Calculated properties

Task: estimate the r2SCAN+rVV10 result for atomic Cl adsorbed on Mo(110), with half a layer of O in threefold hollows (2×1) (surface concentration 0.89E14 cm-2).
Answer: shortest bond from adsorbate Cl to surface Mo 2.47 Å

Q: What does rev-vdW-DF2 give for Cl* on Si-terminated Mo5Si3(110) (* = surface-bound atom)?
A: The shortest bond from adsorbate Cl to surface Mo is 2.48 Å.

Q: What does rev-vdW-DF2 give for SiCl4 adsorbed at the bare (001) face of β-Mo2N (molecularly adsorbed at 0.69 per nm²) (remark: partly dissociated, with a bond stretched by over 18%; the surface is metastable, as it has a lower form; at best metastable, as a reacted form is lower in r2SCAN+rVV10)?
A: The shortest bond from adsorbate Cl to surface Mo is 2.52 Å.

Task: estimate the rev-vdW-DF2 result for HCl on (110)-oriented tetragonal MoSi2 with a mixed Mo/Si terminating layer (remark: some starts fell apart, so it may be short-lived).
Answer: shortest bond from adsorbate Cl to surface Mo 2.67 Å and Cl-H bond length within the adsorbate 1.31 Å